DFT results

Crystal & Symmetry & Case & Functional & Result \\
\hline
tetragonal ordered Mg$_{0.4}$Zn$_{0.6}$S & #119 & (100)-oriented surface, 7.7-Å-thick slab & hybrid DFT (HSE06) & ionization potential 6.95 eV \\
tetragonal Cu$_{2}$InBSe$_{4}$ & #82 & - & hybrid DFT (HSE06) & theoretical widest gap near the Fermi level 1.769 eV; theoretical gap between filled and empty levels 1.769 eV \\